PBE0-D3(BJ)//ωB97X-D3(BJ) run on the gas-phase dissociative ionization e⁻ + AsOCl2 → AsOCl + Cl⁺ + 2 e⁻ (remark: not checked against measurements) finished: thermodynamic energy threshold E_thr at 0 K = 14.44 eV
harmonic transition-state theory on optB88-vdW//rev-vdW-DF2 run on the reaction Mo(CH2CHCH2)Cp(CO)2* → Mo(cyclo[CCHCHCHCH])(CH2CHCH2)(CO)2* + H* on Mo(321) (remark: the same calculation in rev-vdW-DF2 missed its lab check on barriers; a lower path, on which other bonds change too, may exist; the barrier may be far too high, as the path may not begin at the reactant's lowest pose) finished: log10 of the forward rate constant in s⁻¹ at 200 °C = -6.0, log10 of the forward rate constant in s⁻¹ at 300 °C = -2.5, log10 of the forward rate constant in s⁻¹ at 400 °C = 0.0, log10 of the reverse reaction rate per site in s⁻¹ at unit coverages and 300 °C = -11.6, log10 of the reactive sticking probability at 300 °C = 0.0
ωB97M-V with measured sublimation enthalpies run on net deposition reaction RuCl4 (g) + 4⁄3 SiH3CH3 (g) -> Ru (s) + 4⁄3 SiCl3CH3 (g) + 2 H2 (g) (remark: this method missed its lab check) finished: change in enthalpy on reaction, ΔH, at 298 K = -6.57 eV
RPBE run on fcc Cu Σ13 (510)[001] symmetric tilt grain boundary containing N, one solute atom per 0.98 nm² (remark: only its sign in r2SCAN was checked against measurements) finished: change in Griffith work of interfacial separation per solute atom (Rice-Wang, negative if embrittling), solute at the energetically preferred site on either fracture surface = -0.57 eV
PBEsol on r²SCAN+rVV10 geometries run on substrate-free ZrO2 film 8 cation layers thick, cut parallel to the (110) plane of the monoclinic P21/c crystal, with 1 × (O replaced by 2 Cl) on each face per 39 Å² cell (remark: not checked against measurements) finished: surface energy (mean of both faces, relative to the crystal and free HCl and H2O at 0 K) = 0.55 J m⁻², formation energy relative to bulk monoclinic P21/c and gas-phase HCl and H2O at 0 K = 164.7 meV per cation, reaction energy relative to the bare film per O replaced by 2 Cl, consuming HCl and releasing H2O (negative if favorable) = -1.984 eV, magnitude of the vacuum-level offset between the two faces = 0.00 eV
r²SCAN run on vacancy-compensated Lu-doped Pca2₁ Hf0.5Zr0.5O2, Lu on 6.25% of cation sites and vacancies on 1.56% of O sites, (111) film at 0% biaxial strain, one quasi-random Hf15Zr15Lu2O63 cell, single domain, axis 1 the long one and 3 along the polarization as counted from fluorite (remark: not checked against measurements) finished: piezoelectric tensor element e33 = -1.11 C m⁻², piezoelectric tensor element e31 = -1.48 C m⁻², piezoelectric tensor element e32 = -1.46 C m⁻², piezoelectric tensor element e15 = -0.22 C m⁻², piezoelectric tensor element e24 = 0.66 C m⁻²
r²SCAN run on melt-quenched amorphous InGaZnO4 (quench rate 3 K/ps), O atom (bonded to 1 Ga and 3 Zn; to 1 In, 1 Ga and 2 Zn without the defect; 2.13 Å from the defect) at interstitial H (charge -1; as a hydroxyl; nearest metals Zn at 2.3 Å, Zn at 2.5 Å, In at 2.6 Å, In at 2.6 Å and Ga at 3.0 Å) (remark: not checked against measurements; a learned potential made the glass; it may ionize in a larger cell; metals trap two of the electrons, and in HSE06 such forms are almost never as stable as charge +1; without the cell's charged background, about 0.2 eV higher per unit of positive charge; with the core hole its sign may differ) finished: O 1s binding energy shift in the initial-state approximation, relative to the O mean in the pristine film = -0.06 eV, initial-state oxygen 1s core-electron binding energy minus that of the same atom without the defect = -0.45 eV
HSE06 on r²SCAN+rVV10 geometries run on vacancy-compensated Gd-doped Pca2₁ HfO2, Gd on 6.25% of cation sites and vacancies on 1.56% of O sites, (111) film at +2% biaxial strain, one quasi-random Hf30Gd2O63 cell (remark: not checked against measurements; 4f levels left out) finished: calculated band gap (counting any defect levels) = 5.00 eV
r²SCAN+rVV10//rev-vdW-DF2 run on reaction Sc(N(CH3)2)* → Sc(CH3NCH2)* + H* on Al/Sc-terminated Al3Sc(111) (remark: this method puts whole depositions too far uphill) finished: ΔE_rxn (species adsorbed separately) = 0.04 eV
HSE run on anatase (TiO2), aluminum at the titanium position, charge +1, spin 1, about Cs symmetry, nucleus: O with 1 Al at 1.98 Å and 2 Ti at 2.10 to 2.28 Å, with the most spin, mean of 2 alike (remark: a lower, rearranged state exists) finished: isotropic part of the ¹⁷O hyperfine tensor = -24.8 MHz, ¹⁷O anisotropic hfi parameter (A∥ − a)/2 = -64.7 MHz, C_Q(¹⁷O) = -14.1 MHz, quadrupole asymmetry parameter = 0.22, Voronoi spin population of the atom = 0.878 electrons, s-projected spin magnetization within the atom's PAW sphere = 0.013 electrons
r²SCAN run on amorphous mixed oxide of indium, gallium and zinc in the atomic proportions 1:3:6, O atom (bonded to 1 In and 3 Zn; 3.08 Å from the defect) at an O vacancy holding one H (charge +1; as H on metal; the missing O was bonded to 1 Ga and 3 Zn; nearest metals Zn at 1.7 Å, Zn at 1.9 Å, Zn at 2.2 Å, Ga at 2.9 Å and Zn at 2.9 Å) (remark: not checked against measurements; a learned potential made the glass; without the cell's charged background, about 0.2 eV higher per unit of positive charge; with the core hole its sign may differ) finished: O 1s binding energy shift in the initial-state approximation, relative to the O mean in the pristine film = -0.60 eV, initial-state oxygen 1s core-electron binding energy minus that of the same atom without the defect = 0.07 eV
rev-vdW-DF2 run on reaction 3 Rh(acac)(CO)2(g) + 4 SiH3N(CH3)2(g) → Rh3Si4(s) + 4 CH3NCH2(g) + 3 CH3CCH(g) + 3 CH2CO(g) + 6 CO(g) + 13/2 H2(g) + 3 H2O(g), acac: acetylacetonate (remark: this method missed its lab check, putting depositions too far uphill) finished: E_elec(products) − E_elec(reactants) = 13.70 eV, ΔG_rxn (200 °C, each gas at 1 bar) = -0.54 eV, ΔG_rxn (300 °C, each gas at 1 bar) = -3.15 eV, ΔG_rxn (400 °C, each gas at 1 bar) = -5.76 eV
HSE run on ordered Hf0.5Zr0.5O2 (Pc, No. 7), complex formed by aluminum at the hafnium position and an oxygen vacancy, an ordered alloy, in its lowest form at each charge (remark: not checked against measurements) finished: V_rel (q = 0) = -7.1 Å³
optB88-vdW//r²SCAN+rVV10 run on amorphous Al2O3 film surface with an areal OH density of 7.2/nm², reaction Mo(MeCp)(CO)2(NO) → Mo(MeCp)(CO)(NO)* + CO (Mo(MeCp)(CO)2(NO) = dicarbonyl(methylcyclopentadienyl)(nitrosyl)molybdenum) at a full inhibitor layer of (dimethylamino)trimethylsilane (bound by SiMe3(NMe2) + H* → SiC3H9* + C2H7N; 2.7 per nm²), 1.11 nm² cell (remark: not checked against measurements; one patch of a glass that a learned potential made; the slab has a lower form) finished: ΔE_r for forming the adsorbed products from the non-interacting reactants = 1.43 eV, energy of the separated products relative to the separated reactants = 1.06 eV
rev-vdW-DF2 run on atomic C adsorbed on Ni/Si-terminated NiSi(010) (axes b < a < c) finished: minimum adsorbate–surface C–Si distance = 1.81 Å, minimum adsorbate–surface C–Ni distance = 1.94 Å
RPBE on r²SCAN geometries run on TiC (Fm-3m, No. 225), platinum at the carbon position (remark: not checked against measurements) finished: heat of solution of platinum (references: bulk Pt, diamond-phase carbon) = 4.49 eV